We ran HSE06 ΔSCF on r2SCAN+rVV10 geometries on a surface Hf atom (bonded to 6 O, and to O of the adsorbate; 3.2 Å below the adsorbate-free surface's top heavy atom) beside intact adsorbed AlMe2(OiPr) on OH-terminated amorphous HfO₂ (6.7 OH nm⁻²) (coverage 0.84 per nm²) (remark: its lab check passed, but had no case like this; one small patch, and a learned potential made the glass; its calibration, in a metal, may not carry over; less sure for a transition metal in a compound) and found that its core-level Hf 4f7/2 binding energy (from the vacuum level of the adsorbate-free surface, calibrated to one measured line) is 20.85 eV.
When a shorted capacitor of wurtzite ZnO (0001) between Au(111) electrodes (8 cation planes thick, fcc Au strained to fit the film, abrupt single-domain model) is calculated with r2SCAN+rVV10 (remark: not checked against measurements), the lower principal strain of the electrode to fit the film (positive if tensile) is -3.9 % and the higher principal strain of the electrode to fit the film (positive if tensile) is -3.9 %.
When one Ta atom on free-standing monolayer 1T-TiS2 with one S vacancy in the upper face is calculated with rev-vdW-DF2 on r2SCAN+rVV10 geometries (remark: not checked against measurements; the atom pulls one of the sheet's from its place; assumes that the spin changes freely), the barrier to pass through the sheet from its deepest site is 1.63 eV.
When an O atom (bonded to 1 In and 2 Ga at 1.86 to 2.11 Å) in amorphous InGaZnO4 of low density (5.24 g/cm³) (defect-free, quenched sample 1) is calculated with LAK on r2SCAN geometries (remark: such values missed their lab check; a learned potential made the glass), the quadrupole coupling C_Q of ¹⁷O is 4.90 MHz.
When a free pair of neutral silicon and calcium atoms (lowest electronic state found, relative to the separate atoms) is calculated with scalar-relativistic MP2 (remark: not checked against measurements), the interaction energy (0.15 Å apart) is 9940.2 eV, the interaction energy (0.2 Å apart) is 5702.0 eV, the interaction energy (0.25 Å apart) is 3598.1 eV, the interaction energy (0.3 Å apart) is 2464.4 eV, the interaction energy (0.35 Å apart) is 1756.2 eV and the interaction energy (0.4 Å apart) is 1239.9 eV.
We ran PBEsol ΔSCF on r2SCAN+rVV10 geometries on a surface Ru atom (bonded to 9 Ru, and to Cl of the adsorbate; level with the adsorbate-free surface's top heavy atom; one of 3 alike) beside reacted AlMeCl2 (split into CH3AlCl (on Ru) and Cl (on Ru)) on bare Ru(0001) slab (coverage 0.99 per nm²) (remark: its lab check passed, but had no case like this; other products may be lower) and found that its core-level Ru 3d5/2 binding energy (from the Fermi level, calibrated to one measured line) is 279.77 eV and its core-level Ru 3d5/2 binding-energy shift (relative to the substrate's own line) is -0.22 eV.
We ran PBEsol on HSE06 geometries on W in an interstitial position (Wᵢ) in 4H-carborundum [P6₃mc, no. 186] (4H polytype, charge +3, spin 1/2, about Cs symmetry, nucleus: W with 6 C at 1.98 to 2.48 Å and 5 Si at 2.25 to 2.50 Å, part of the defect and with the most spin) (remark: transition-metal guests' couplings missed their lab check; the orbital term is left out, and may be large; the isotropic part lacks core polarization) and found that its axial ¹⁸³W hyperfine coupling b (A∥ = a + 2b) is -15.5 MHz.
When rock-salt MgO ((111) film at -2% biaxial strain, space group R-3m) is calculated with r2SCAN+rVV10 (remark: not checked against measurements), the share of O in the valence band edge is 0.98, the share of O in the conduction band edge is 0.51 and the share of Mg in the conduction band edge is 0.49.
When the loss of one I atom from adsorbed CH₂CH₂I to the Ni(111) surface, leaving C₂H₄* and I* is calculated with r2SCAN+rVV10//rev-vdW-DF2 (remark: the same calculation in rev-vdW-DF2 missed its lab check; the saddle is mainly another motion than the bond's breaking), the activation barrier from the adsorbed reactant is 0.10 eV.
When a Ga atom (bonded to 5 O; 3.35 Å from the defect) at an O vacancy (charge 0; the missing O was bonded to 3 In and 1 Ga; nearest metals Ga at 1.5 Å, In at 1.8 Å, In at 2.4 Å, In at 3.3 Å and Ga at 3.3 Å) in amorphous ternary oxide containing indium and gallium in a mole ratio of 3 to 1 is calculated with LAK on r2SCAN geometries (remark: such values missed their lab check; a learned potential made the glass), the quadrupole coupling C_Q of ⁷¹Ga is 13.9 MHz.
When the complex formed by F in an interstitial position and an Al atom occupying a Si lattice site (Fᵢ–Al_Si) in low quartz (silicon(IV) oxide) (charge +1, spin 1/2, about C1 symmetry, nucleus: O with 1 Si at 1.66 Å and 1 Al at 1.74 Å, with the most spin) is calculated with HSE (remark: a lower, rearranged state exists; HSE06, which gave the structure, may spread the hole too far), the isotropic ¹⁷O hyperfine coupling a is -34.9 MHz, the axial ¹⁷O hyperfine coupling b (A∥ = a + 2b) is -85.3 MHz, the net spin on the atom (in its Voronoi cell) is 0.536 electrons, the net s spin on the atom (in its PAW sphere) is 0.008 electrons and the net p spin on the atom (in its PAW sphere) is 0.448 electrons.
When a Bi atom occupying a Zn lattice site (BiZn) in B4 zinc monoxide (in its lowest form at each charge) is calculated with r²SCAN (remark: not checked against measurements), the lowest principal value of the elastic dipole (positive if it expands the crystal) (charge +3, Fermi level at the valence band top) is 17.8 eV, the middle principal value of the elastic dipole (positive if it expands the crystal) (charge +3, Fermi level at the valence band top) is 24.6 eV and the highest principal value of the elastic dipole (positive if it expands the crystal) (charge +3, Fermi level at the valence band top) is 24.6 eV.
We ran RPBE on Sn at the Σ7 (321)[-111] symmetric tilt grain boundary in bcc Mo (one solute atom per 0.93 nm²) (remark: only its sign in r2SCAN was checked against measurements) and found that its Rice-Wang change in the work of separation per solute atom (negative if embrittling) (solute at its most stable site on either fracture surface) is -1.74 eV.
We ran r2SCAN on PBEsol geometries on anti-site disordering in Ni₅Al₃ [Cmmm, no. 65] (long-range order parameter 0.76, where 1 is ordered and 0 random) (remark: a cell changed shape, which a film might not allow) and found that its rough share of the projected density of states at the Fermi level (on Al) is 4 % and its rough share of the projected density of states at the Fermi level (on Ni) is 96 %.
When the removal of one surface atom as TiF4(g) on originally bare rutile-type TiO₂(110) slab with 7.8 O nm⁻² removed and 2 F added in place of each (1.15 nm² cell) is calculated with RPBE//r2SCAN+rVV10 (remark: not checked against measurements; a rebuilt layer, which a real surface needn't reach; an upper bound; sensitive to the slab's thickness), the removal energy (at the easiest site found, with any ligands taken from the surface) is 1.27 eV.
We ran harmonic transition-state theory on optB88-vdW//rev-vdW-DF2 on *Si₃H₈ → *SiH₃SiH₂ + *SiH₃ on the Si-terminated (111) facet of C54-TiSi₂ (remark: the same calculation in rev-vdW-DF2 missed its lab check on barriers; an earlier saddle may be higher; it probably has a faster way to split) and found that its log10 of the forward rate constant in s⁻¹ (200 °C) is 9.1, its log10 of the forward rate constant in s⁻¹ (300 °C) is 9.7, its log10 of the forward rate constant in s⁻¹ (400 °C) is 10.1, its log10 of the backward rate constant in s⁻¹ (300 °C, per site at unit coverages) is 6.8 and its log10 of the reaction probability per collision from the gas (300 °C) is -2.3.
We ran binary-encounter-Bethe (BEB) theory on Hartree-Fock orbitals with an ωB97M-V threshold on gaseous ReO2(NH2) (name: amidodioxorhenium) (remark: not checked against measurements; Hartree-Fock's electronic state may differ from DFT's) and found that its peak total electron-impact ionization cross section is 9.25 Å² and its electron energy at the peak of the ionization cross section is 88 eV.
When tetragonal (P42/nmc) Hf0.5Zr0.5O2 with N on 9.38% of the anion sites and compensating vacancies on 4.69% of the O sites (stress-free, one quasi-random Hf16Zr16O55N6 cell) is calculated with HSE (remark: the same calculation in r2SCAN+rVV10 missed its lab check), the mean static permittivity (at fixed strain) is 36.5, the lowest principal static permittivity (at fixed strain) is 22.6, the middle principal static permittivity (at fixed strain) is 34.9 and the highest principal static permittivity (at fixed strain) is 52.0.
When solid Sn(StBu)4 (molecular crystal, space group P-421c, 2 formula units per primitive cell) is calculated with PBE0-D4//rev-vdW-DF2 (remark: the same calculation in rev-vdW-DF2 missed its lab check on differences between like compounds; melting and decomposition are ignored; this method overstates metal-organics' vapor pressures, on average over tenfold), the log10 of the vapor pressure in Pa (25 °C) is -2.5, the log10 of the vapor pressure in Pa (150 °C) is 3.4, the log10 of the vapor pressure in Pa (200 °C) is 4.8, the log10 of the vapor pressure in Pa (250 °C) is 6.0 and the sublimation temperature at a vapor pressure of 1 Torr is 388 K.
When the gas-phase dissociation GaH2(NMe2) → GaH(NMe2) + H is calculated with r2SCAN-D4//ωB97X-D3(BJ) (remark: not checked against measurements), the bond dissociation energy at 0 K is 3.37 eV.
When a free pair of neutral sulfur and gold atoms (lowest electronic state found, head-on collision, by centre-of-mass energy) is calculated with scalar-relativistic CCSD(T) (remark: not checked against measurements), the distance of closest approach (at 1000 eV) is 0.599 Å.
When the reaction SiH2Br2(g) → SiH2Br* + Br* (dissociative adsorption) at two bonded surface atoms (bare Si and bare Si) on otherwise hydrogen-terminated Si(110) surface (1.25 nm² cell) is calculated with r2SCAN+rVV10, the length of the new Si-Si bond in the product is 2.36 Å and the length of the new Br-Si bond in the product is 2.26 Å.
When wurtzite GaN with Y on 33.3% of the cation sites ((0001) film at -1% biaxial strain, one quasi-random Ga32Y16N48 cell, uniform polarization reversal through the layered hexagonal structure) is calculated with GGA-PBEsol (remark: not checked against measurements), the switching barrier is 346.4 meV per formula unit and the energy of the reversed state relative to the start, with the dopants left in place is 0.8 meV per formula unit.
When a Sb atom occupying an Al lattice site (SbAl) in zincblende aluminum monophosphide (neutral) is calculated with HSE06 (partly with r2SCAN force constants) + T-matrix and Boltzmann transport (remark: the same calculation in r2SCAN missed its lab check; from a small supercell, whose images affect the defect strongly; rough, as an atom is too loosely held to be harmonic; the force constants are rough), the threshold defect concentration (lowering the lattice thermal conductivity at 300 K by 10%) is 1.4e+18 cm⁻³ and the threshold defect concentration (lowering the lattice thermal conductivity at 300 K by 50%) is 2.6e+19 cm⁻³.